CH3CH2O(ads) on PhEt/Ru(0001) (PhEt coverage 1.3 nm⁻²), 1.59 nm² cell, PhEt: ethylbenzene
functional: rev-vdW-DF2
net atoms-in-molecules (AIM) charge of the adsorbate: -0.51 e
change in work function due to adsorption: -0.24 eV
highest adsorbate normal-mode frequency (harmonic approximation): 3003 cm⁻¹

N_ad on Mo(321)
functional: rev-vdW-DF2
net atoms-in-molecules (AIM) charge of the adsorbate: -1.22 e
adsorption-induced work function change at a coverage of one adsorbate per 1.11 nm²: 0.14 eV
highest adsorbate normal-mode frequency (harmonic approximation): 543 cm⁻¹

atomic O adsorbed on Rh(111) precovered with 1.3 acac per nm², 1.57 nm² cell, acac: acetylacetonate
functional: rev-vdW-DF2
net atoms-in-molecules (AIM) charge of the adsorbate: -0.76 e
change in work function due to adsorption: 0.06 eV
highest adsorbate normal-mode frequency (harmonic approximation): 484 cm⁻¹

SiH4 adsorbed on bare zinc-blende ZnS(110), molecularly adsorbed at 0.82 per nm²
functional: r2SCAN+rVV10
net QTAIM charge of the adsorbate: 0.03 e
change in vacuum level on adsorption: -0.29 eV